Simulation summary

crystal & symmetry & system & functional & electron work function [eV] \\
\hline
Sc4SiTe3(100) surface & I4/mmm & 11.4 Å film & r2SCAN & 3.4 \\
intermetallic MoPd5(010) surface & Cmmm & 11.6 Å film & r2SCAN+SOC & 4.5 \\
Ti2Nb2C3N(11-20) surface & R-3m & 4.6 Å film & PBEsol & 3.9 \\
intermetallic MoRh2Zn(110) surface & P4/mmm & 5.9 Å film & TM & 4.7 \\
TiMoReS6 (titanium molybdenum rhenium sulfide) & - & freestanding sheet & TASK & 5.5 \\
intermetallic Sc2RuIn(110) surface & P4/mmm & 6.9 Å film & v2-sregTM & 4.2 \\
PdNiSb (palladium nickel antimonide) & F-43m & (110) slab, 6.2 Å film & PBEsol & 4.8 \\
intermetallic BaMgAg(100) surface & I4/mmm & 11.8 Å film & r2SCAN & 2.8 \\
Sr2Pd2Ga & Immm & (100) surface, 4.3 Å film & LDA & 2.2 \\
intermetallic PtPd6Au2(100) surface & C2/m & 4.2 Å film & r2SCAN & 5.0 \\
intermetallic BaAuGa2(11-20) surface & R-3m & 6.6 Å film & r2SCAN & 3.2 \\
Hf2TaS3Te3 & - & Sb_Te defect (site 2 of 3) in a sheet, 1 in 9 & r2SCAN-L & 4.7 \\